cubic perovskite SrTiO3 (+1% axial strain in the [110] direction) was studied in PET-MAD-S 1.6 (machine-learned potential), where its lowest optical phonon at the zone centre (negative if imaginary) equals -108.8 cm⁻¹.

Within PET-OMat-S (machine-learned potential), pyrite-type PtAs2 is found to have a lowest optical phonon at the zone centre (negative if imaginary) of 96.83 cm⁻¹.

Within MACE-MPA-0 (machine-learned potential), CuPt-ordered InGaAs2 (biaxially strained by -1% in the (0001) plane) is found to have a lowest optical phonon at the zone centre (negative if imaginary) of 47.23 cm⁻¹.

hydrophilite (CaCl2) (biaxially strained by +2% in the (100) plane) was studied in GGA-PBEsol, where its lowest optical phonon at the zone centre (negative if imaginary) equals 44.11 cm⁻¹, its mean electronic relative permittivity equals 2.870 and its long-wavelength refractive index (mean over directions) equals 1.694. In the lab, unstrained CaCl2 (hydrophilite, Pnnm) shows a refractive index of 1.605 (at 589 nm).

Within SevenNet-l3i5+D3(BJ) (machine-learned potential), tetragonal Ca2HfZrO6 (#123) is found to have a lowest optical phonon at the zone centre (negative if imaginary) of -162.9 cm⁻¹.

Within rev-vdW-DF2, CdI2-type PtO2 is found to have a lowest optical phonon at the zone centre (negative if imaginary) of 496.4 cm⁻¹.

Within MACE-MPA-0 (machine-learned potential), hexagonal NaAuTe (#194) (+1% axial strain in the [0001] direction) is found to have a lowest optical phonon at the zone centre (negative if imaginary) of 13.38 cm⁻¹.

tetragonal Sc2InAlN4 (#123) was studied in GGA-PBEsol, where its lowest optical phonon at the zone centre (negative if imaginary) equals -59.58 cm⁻¹.

Within GGA-PBEsol, rhombohedral RbPF6 (#148) is found to have a lowest optical phonon at the zone centre (negative if imaginary) of 26.65 cm⁻¹, a mean electronic relative permittivity of 1.911, a long-wavelength refractive index (mean over directions) of 1.383 and a birefringence (extraordinary less ordinary index) of 0.015.

hexagonal close-packed Na was studied in PET-OMAD-S (machine-learned potential), where its lowest optical phonon at the zone centre (negative if imaginary) equals 56.64 cm⁻¹.

trigonal Bi5PSe3Te3 (#156) was studied in GFN1-xTB (tight binding), where its lowest optical phonon at the zone centre (negative if imaginary) equals 10.95 cm⁻¹.

Within PET-MAD-S 1.6+D3(BJ) (machine-learned potential), trigonal In4Se3S (#156) is found to have a lowest optical phonon at the zone centre (negative if imaginary) of 19.50 cm⁻¹.